| crystal | system | theory | remark | In 3d core-level binding energy shift relative to the In average in the defect-free film [eV] |
|---|---|---|---|---|
| amorphous-phase InGaZnO₄ | In atom (with a share of the trapped electrons; neighbours O at 2.08, 2.11, 2.12 and 2.63 Å; nearest metal In at 2.68 Å; 3.21 Å from the defect) at interstitial H (charge -1; as a hydroxyl; nearest metals Ga at 2.5 Å, Zn at 2.7 Å, In at 3.0 Å, In at 3.2 Å and Zn at 3.6 Å) | r²SCAN ΔSCF | not checked against measurements; a learned potential made the glass; metals trap two of the electrons, and in HSE06 such forms are almost never as stable as charge +1; includes a lasting rearrangement of the glass; without the cell's charged background, about 0.2 eV higher per unit of positive charge | -0.38 |